Calculated properties

N on O's site in amorphous Ga-Zn oxide (Ga:Zn = 1:5) (at an O site originally bonded to Ga at 1.87 Å, Zn at 2.02 Å, Zn at 2.03 Å, Zn at 2.12 Å, Fermi level at the conduction band minimum, against ½N2 and ½O2) was studied in r2SCAN meta-GGA (remark: a learned potential made the glass; not checked against measurements, and a related check on crystals missed; one site in one model), where its charged-state formation energy (q = +1) equals 5.82 eV and its charged-state formation energy (q = -1) equals 3.92 eV.

Within r2SCAN+rVV10 with HSE06 band edges, a H_i center in 1T-HfS2 (growth conditions chosen to minimise the dopant's formation energy, H chemical potential -0.71 eV referenced to the element) (remark: not checked against measurements) is found to have a defect formation energy of the +1 charge state for EF at the valence band edge of 0.05 eV, a defect formation energy of the -1 charge state for EF at the valence band edge of 3.25 eV and a ΔHf (EF = E_VBM + Eg/2) of 0.98 eV.

Within scalar-relativistic ωB97M-V, an isolated pair of neutral Te and La atoms (lowest electronic state found, relative to the separate atoms) (remark: not checked against measurements) is found to have an interaction energy ΔE_int at 1.4 Å of 76.06 eV, an interaction energy ΔE_int at 1.5 Å of 53.14 eV, an interaction energy ΔE_int at 1.6 Å of 37.01 eV, an interaction energy ΔE_int at 1.8 Å of 16.41 eV, an interaction energy ΔE_int at 2 Å of 5.184 eV and an interaction energy ΔE_int at 2.2 Å of -0.490 eV.

Within r2SCAN-D4//ωB97X-D3(BJ), the gas-phase dissociative electron attachment e⁻ + SiEtF3 → SiF3 + C2H5⁻ (remark: not checked against measurements) is found to have a reaction threshold energy from thermochemistry at 0 K of 4.27 eV.

Al(CH3)2F_ads on rhodium (211) was studied in rev-vdW-DF2 (remark: some starts fell apart, so it may be short-lived), where its shortest adsorbate-to-substrate Al–Rh bond distance equals 2.43 Å, its shortest adsorbate-to-substrate C–Rh bond distance equals 2.14 Å, its maximum Al–C bond distance in the adsorbate equals 2.38 Å and its adsorbate Al–F bond length equals 1.67 Å.

The reaction Ge2H6(g) → GeH3* + GeH3* (dissociative adsorption; the two halves go to facing atoms of two dimer rows) at whichever two nearby dimer atoms give the lowest path (bare Ge and bare Ge) on clean Ge(001)-2×1, strained by −1.5% in its plane (2.48 nm² cell) was studied in rev-vdW-DF2//r2SCAN+rVV10 (remark: not checked against measurements), where its adsorption energy of the reactant before it reacts (negative values mean binding) equals -0.49 eV, its product energy referenced to the separated reactants equals -1.20 eV and its reaction energy ΔE, separated reactants → product, at the most favorable site found equals -1.60 eV.

Within transition-state theory on r2SCAN+rVV10 with PBEsol's prefactor, a single Ru adatom at a square-microfacet (A-type) step on Ru(0001) with Ge occupying every third site along its edge (remark: this method missed its lab check on barriers; the program warned about an electronic state; functionals disagree on its spin; the slab's magnetism may be an artefact; the added element's arrangement is assumed; the prefactor is assumed, and may be tenfold off) is found to have a Γex per path for step descent at 25 °C of 3e+06 s⁻¹, a Γex per path for step descent at 100 °C of 4.8e+07 s⁻¹, a Γex per path for step descent at 250 °C of 1.2e+09 s⁻¹ and a Γex per path for step descent at 400 °C of 6.9e+09 s⁻¹.

Within ωB97M-V//ωB97X-D3(BJ), gaseous GaCl(OiPr) (name: chloro(isopropoxo)gallium) (remark: the ion is at best metastable) is found to have a positive-ion energy change on relaxing from the neutral's geometry of -1.12 eV.

Within r2SCAN + transition-state theory, O-site vacancy in 1:1 In:Ga amorphous oxide (cation atomic ratio) (number of atoms: 180, sample index: 5) (remark: a learned potential made the glass; not checked against measurements) is found to have a log10 diffusion coefficient (cm²/s) of the defect with charge +2 at T = 100 °C of -16.4, a log10 diffusion coefficient (cm²/s) of the defect with charge +2 at T = 200 °C of -13.4, a log10 diffusion coefficient (cm²/s) of the defect with charge +2 at T = 300 °C of -11.4 and a log10 diffusion coefficient (cm²/s) of the defect with charge +2 at T = 400 °C of -10.1.

Within r2SCAN+rVV10, a surface Al atom (bonded to 2 Al, and to O and Mo of the adsorbate; 2.2 Å above the adsorbate-free surface's top heavy atom) beside the adsorbed product of the step MoO2Cl* → MoO2* + Cl* (earlier: MoO2Cl2 dissociates at its bond to Cl) on bare Al(111) (coverage 0.91 per nm²) (remark: the product may have lower forms) is found to have a minimum Al–Al bond length of 2.72 Å, a longest Al–Al bond length of 2.80 Å, a substrate–adsorbate bond distance d(Al–O) of 1.72 Å and a substrate–adsorbate bond distance d(Al–Mo) of 2.82 Å.

Slip by 1/6[11-2] on the (111) plane in Cu (Fm-3m) (2% in-plane biaxial compression) was studied in PBEsol on r2SCAN geometries (remark: not checked against measurements), where its unstable stacking fault energy γ_usf with relaxation only normal to the slip plane equals 173 mJ/m² and its γ-surface energy at the full slip vector, atoms relaxed only perpendicular to the slip plane equals 40.4 mJ/m².

Si-doped tetragonal HfO2 (P42/nmc) with 6.25% of the cation sites substituted (-3% biaxial strain relative to the polar phase's (001) plane, lowest-energy orientation for this phase, one Hf30Si2O64 SQS cell) was studied in DFT-LDA (remark: the same calculation in r2SCAN+rVV10 missed its lab check; the tetragonal cell is distorted, and is tetragonal only on average), where its energy relative to the polar o-phase (Pca2_1) film equals -43.6 meV per formula unit.

Within RPBE, RuAl (Pm-3m) (in shear on (123) along [11-1], other stresses relaxed) (remark: past the first instability in r2SCAN) is found to have a Cauchy shear stress τ under 21% shear deformation of 16.8 GPa, a Cauchy shear stress τ under 24.5% shear deformation of 17.7 GPa, a Cauchy shear stress τ under 28% shear deformation of 17.5 GPa and a Cauchy shear stress τ under 31.5% shear deformation of 16.4 GPa.

O vacancy near the amorphous Al2O3/amorphous InGaZnO4 interface (distance to interface 2 = 1.4 Å, in a-Al2O3, Al coordination number 3) was studied in HSE06 hybrid DFT (remark: one site in one model; a nearby site is lower; a lower state of another sort isn't counted; not converged with the cell's size; a lower structure may be missing; this method missed its lab check), where its effective U for charge state +1 equals -1.90 eV.

Within r2SCAN-D4/SMD//B3LYP-D4 with no outer waters and a literature proton hydration energy, the aqueous equilibrium C2H3O3⁻ ⇌ C2H2O3²⁻ + H⁺ (ligand, in any protonation state: glycolate) (remark: the same calculation in ωB97M-V/SMD missed its lab check; the method's mean absolute error on like measurements is 3.4 log units) is found to have an ionisation constant pKa at 25 °C of 27.2.

Within HSE06 + transition-state theory with r2SCAN prefactors, H at an interstitial site in low-density amorphous InGaZnO4, ρ = 5.24 g cm⁻³ (number of atoms: 168, sample index: 4) (remark: a learned potential made the glass; the activation energy is too high, to judge by measurements) is found to have a log10 defect diffusivity (cm²/s), 100 °C, EF at conduction band minimum, trapping at q = -1 of -18.8, a log10 defect diffusivity (cm²/s), 200 °C, EF at conduction band minimum, trapping at q = -1 of -15.4, a log10 defect diffusivity (cm²/s), 300 °C, EF at conduction band minimum, trapping at q = -1 of -13.1 and a log10 defect diffusivity (cm²/s), 400 °C, EF at conduction band minimum, trapping at q = -1 of -11.6.

Within rev-vdW-DF2, the step in which adsorbed MoO2Br2 and adsorbed B react to give adsorbed MoO2Br and adsorbed BBr on Mo(110) (remark: this method puts whole depositions too far uphill) is found to have a reaction energy relative to isolated adsorbed species, without coadsorbate interactions of 0.69 eV.

Within optB88-vdW//rev-vdW-DF2, MoF4 surface species on an MoSi2(112) slab (tetragonal, Si-terminated) (remark: the same calculation in rev-vdW-DF2 missed its lab check; some starts fell apart, so it may be short-lived) is found to have a ΔE_ads (negative for stable adsorption) of -3.02 eV and a formation energy, ΔE_form, using solid Mo, HF gas and H2 gas as references of -3.04 eV.

the aqueous cleavage of the Si-N bond of Si(NH2)F2-NH2 (a cluster model of silicon nitride) by F⁻ (3 further explicit waters, etchant at 1 mol/L, an alternative to the lowest path found, associative path) was studied in ωB97M-V/SMD//B3LYP-D4 (remark: this method missed its lab check; ωB97M-V's Si-N barriers are far below those from measured etch rates), where its activation free energy at 25 °C (largest rise from the reactants or any earlier minimum) equals 53.1 kJ/mol.

A Ga atom (bonded to 5 O at 1.85 to 2.24 Å) in amorphous Ga2O3 (defect-free, quenched sample 4) was studied in r2SCAN meta-GGA (remark: such values missed their lab check; a learned potential made the glass), where its ⁷¹Ga NMR quadrupolar coupling parameter C_Q equals 14.5 MHz and its quadrupole asymmetry parameter η equals 0.51.

Within RPBE at r2SCAN's lattice, Al on Zn's site in zinc-blende ZnSe (F-43m) (charge +1, Td symmetry) is found to have a mean Al–Se distance over 4 neighbors of the defect Al atom in a 64-site cell with one k-point of 2.412 Å.

the sulfur–hafnium neutral-atom pair in isolation (lowest state found, a positive value means Hf is the positive end of the dipole) was studied in scalar-relativistic r2SCAN, where its μ at 1.2 Å separation equals -1.33 D, its μ at 1.3 Å separation equals -0.48 D, its μ at 1.4 Å separation equals 0.39 D, its μ at 1.5 Å separation equals 1.22 D, its μ at 1.6 Å separation equals 1.80 D and its μ at 1.8 Å separation equals 2.75 D.

Within vdW-DF2, EtSH adsorbed on W(110), with half a layer of O in threefold hollows (2×1) (coverage 0.88 per nm², reacted: split into C2H5S (on W) and H (on W), 1 S-H bond opened) (remark: not checked against measurements; other products may be lower) is found to have a reactive chemisorption energy, gas-phase reference (negative = exothermic) of -1.56 eV.

Within r2SCAN+rVV10, a surface O atom (bonded to O and 3 Al; 3.6 Å below the adsorbate-free surface's top heavy atom) beside reacted XeF2 (split into Xe (with no bond to the surface) and 2 × F (on Al)) on am-Al2O3 with a surface F concentration of 7.2 at./nm² (at a coverage of 0.90/nm²) (remark: one small patch, and a learned potential made the glass; the surface is metastable, as it has a lower form; other products may be lower) is found to have an O-O bond distance of 1.53 Å, a minimum O–Al bond length of 1.86 Å and a longest O–Al bond length of 2.17 Å.

A Ga atom (with a share of the trapped electrons; neighbours O at 1.83, 1.90 and 1.95 Å; nearest metal Ga at 2.38 Å; 2.29 Å from the defect) at an O vacancy holding one H (charge -1; as H on metal; the missing O was bonded to 3 Ga; nearest metals Ga at 1.8 Å, Ga at 1.9 Å, Ga at 2.3 Å, Zn at 3.1 Å and Zn at 3.2 Å) in amorphous Ga-Zn mixed oxide with a molar Ga-to-Zn ratio of 1:1 was studied in r2SCAN meta-GGA (remark: such values missed their lab check; a learned potential made the glass; metals trap two of the electrons, and in HSE06 such forms are almost never as stable as charge +1), where its ⁷¹Ga NMR quadrupolar coupling parameter C_Q equals 28.9 MHz and its quadrupole asymmetry parameter η equals 0.42.

An O atom (bonded to 4 In at 2.10 to 2.32 Å) in a-In–Ga–Zn–O with cation ratio In:Ga:Zn = 10:1:1 (quenched, defect-free, sample ID 2) was studied in LAK on r2SCAN geometries (remark: such values missed their lab check; a learned potential made the glass), where its ¹⁷O quadrupolar coupling constant C_Q equals -0.99 MHz.

The reaction O-H* + GeCl4 → O-GeCl3* + HCl (first ligand exchange) on α-cristobalite SiO2(101) with 4.9 single silanols per nm² (1.63 nm² cell) was studied in HSE06-D3(BJ)//r2SCAN+rVV10 with a CCSD(T) cluster correction (remark: not checked against measurements), where its ΔE_ads of the pre-reaction complex (negative when bound) equals -0.48 eV, its final-state energy with the by-product desorbed, referenced to the isolated reactants equals -0.20 eV, its energy change on going from infinitely separated reactants to surface-bound products, before any desorb equals -0.60 eV and its energy cost of releasing the product molecule from the surface into the gas phase equals 0.40 eV.

Within HSE06 hybrid DFT, a Si dangling bond (backed by two N and one O) with Sb in place of the Si near the interface of Si4O5N2 on Si(001) (within non-crystalline Si4O5N2, 1.9 Å from interface no. 1) (remark: one site in one model) is found to have a total spin magnetisation in charge state 0 of 0.00 Bohr magnetons, a shortest bond distance from the Sb atom, to a neighbouring O, charge state 0 of 1.937 Å and an IAO charge of the Sb atom, charge state 0 of 1.38 e.

the gas-phase reaction Si(CH3)4 + HCOOH → Si(CH3)3(OCHO) + CH4 was studied in PW6B95-D3(BJ)//ωB97X-D3(BJ) (remark: the same calculation in ωB97M-V missed its lab check on activation energies), where its H(TS) − H(separated reactants) at 298 K on the singlet (S = 0) surface equals 164.4 kJ/mol.

a missing O atom near the interface of Al2O3 with 4H-SiC(0001) (4.3 Å inside the a-Al2O3 layer, measured from interface 2 with the C-face (000-1) of 4H-SiC, site bonded to 3 Al atoms) was studied in HSE06 hybrid DFT (remark: one site in one model; a metastable level; not converged with the cell's size; a lower structure may be missing; this method missed its lab check), where its thermodynamic transition level ε(+2/+1) relative to the 4H-SiC valence band maximum equals 1.58 eV, its ε(+2/+1) relative to the conduction band minimum of 4H-SiC, measured downward equals 1.55 eV, its thermodynamic transition level ε(+2/+1) relative to the valence band maximum of amorphous Al2O3 equals 3.63 eV and its conduction band minimum of amorphous Al2O3 minus the (+2/+1) charge transition level equals 1.80 eV.

Sn on In's site with added H near the interface of amorphous HfO2 on amorphous In3GaZn2O8 (6.6 Å into the amorphous In3GaZn2O8 from interface 1) was studied in HISS (remark: one site in one model; not checked against measurements), where its energy change on passivation, atoms exchanged with H2 molecules, Fermi level at midgap of amorphous In3GaZn2O8 (negative if exothermic) equals -1.76 eV.

Within ωB97M-V//ωB97X-D3(BJ), the gas-phase ion-pair formation e⁻ + TaO(NH2)2 → Ta(NH2)2⁺ + O⁻ + e⁻ (remark: not checked against measurements; a ground state's spin is unsure) is found to have a reaction threshold energy from thermochemistry at 0 K of 13.12 eV.